{"compound": "FeTi2Si2", "space_group": "P4/mbm, No. 127", "method": "PBEsol", "unit-cell parameter a [Å]": 5.997, "c lattice constant [Å]": 3.781, "crystal density [g/cm^3]": 5.074, "average nearest-neighbor distance [Å]": 2.389, "shortest Ti–neighbor distance in the first coordination shell [Å]": 2.500, "maximum distance from Ti to its first-shell neighbors [Å]": 3.161}
{"compound": "CrPd8", "space_group": "I4/mmm", "system": "spins ferromagnetic", "method": "PBEsol", "second-order elastic constant C13 [GPa]": 172.2, "second-order elastic constant C33 [GPa]": 246.4, "second-order elastic constant C44 [GPa]": 91.46, "maximum atom-resolved spin moment [μB]": 2.569, "polycrystalline Poisson's ratio ν (Hill average)": 0.352, "longitudinal acoustic velocity (polycrystalline average) [km s⁻¹]": 4.946}
{"compound": "Pt7LiCu4", "space_group": "Pmm2, No. 25", "method": "PBEsol", "heat of formation [eV atom⁻¹]": -0.18}
{"compound": "Fe8Li3ZnGe4", "space_group": "I4/mmm, No. 139", "method": "PBEsol", "lowest Γ-point phonon frequency excluding acoustic modes (imaginary reported as negative) [cm-1]": -54.83}